Nd5GeS4 (I4/m) was studied in r²SCAN+rVV10 (remark: 4f levels left out), where its computed band gap E_g equals 0.00 eV.
Within r²SCAN+rVV10, Ti3P-type Nb3Si(110) surface (P42/n) is found to have a WF of 3.75 eV.
Co2Pt (I4/mmm) was studied in r2SCAN meta-GGA, where its maximum atomic magnetic moment μ_max equals 2.06 μB, its spontaneous magnetization equals 1.31 T, its magnitude of the spin polarisation of the Fermi-level density of states equals 63 % and its energy change from FM to the most stable non-FM ordering equals 32 meV per magnetic atom.
Within DFT (PBEsol), Sc5GeTe4 (I4/m) is found to have a volumetric mass density of 5.67 g/cc, a signed distance to the hull of all other phases (positive above) of 22 meV per atom and a DOS(E_F) of 0.61 per eV per atom.
The (0001) surface of Nb3WS8 (R3m) was studied in r²SCAN+rVV10, where its surface energy per unit area equals 0.20 J/m^2.
Within r²SCAN+rVV10, Ag2HgGeSeS3(100) surface (P1) is found to have a surface energy per unit area of 0.40 J/m^2.
Within r²SCAN+rVV10, Y2InSe (R-3m) is found to have a cell volume per atom of 26.3 Å³/atom.
Within r2SCAN meta-GGA, the N_i defect in Hf4GaC2 (Cmcm) is found to have a N binding energy (one added atom) of 1.58 eV, a change in cell volume induced by one extra nitrogen atom of 9.3 Å3 and a ΔM_tot of the cell on adding one N atom of 0.00 μB.
Nb12WO33 (C2) was studied in r2SCAN meta-GGA, where its K_0 equals 170 GPa.
Within r²SCAN+rVV10, SrSn3S4 (Pm) is found to have a modulus of rigidity of 25 GPa and a Young's modulus (Y) of 62 GPa.
Within r²SCAN+rVV10, Rb2CuTaTe4 (Fddd) is found to have a ΔE_f of -0.74 eV atom⁻¹.
Within RPBE, NdCo2As2(103) surface (I4/mmm) is found to have an E_ad of O using RPBE of 0.04 eV.